monoclinic HfSSe in P2/m, No. 10, free-standing 2D crystal, 3 layers by HSE06@PBE => electron affinity χ 4.85 eV
MoWS2Se2, sheet by HSE06@PBE (remark: doubtful) => electron affinity χ 3.85 eV
cubic RbBH$_4$(001) surface in F$\bar{4}$3m, No. 216, 17.4 Å film by r2SCAN => electron affinity χ 0.49 eV
rhombohedral Cs$_2$O(11$\bar{2}$0) surface in R$\bar{3}$m, No. 166, 6.4 Å film by PBE+D3(BJ) => electron affinity χ 1.63 eV [expt.: Cs2O (R-3m): electron affinity 0.6 eV (n-type)]
monoclinic Sn$_4$TiS$_{10}$ in C2/m, No. 12, free-standing 2D crystal, 2 layers by PBE+D3(BJ) => electron affinity χ 5.82 eV
hexagonal-diamond Ge in P63/mmc, (11-20) surface, 8.1 Å film, hydrogen-capped by HSE06 => electron affinity χ 3.07 eV
orthorhombic ScHO$_2$ in Cmc2$_1$, No. 36, free-standing 2D crystal, 1 layer by LAK => electron affinity χ 0.86 eV
rhombohedral Sb$_2$S$_3$ in R$\bar{3}$m, No. 166, free-standing 2D crystal, 3 layers by PBE+D3 => electron affinity χ 5.26 eV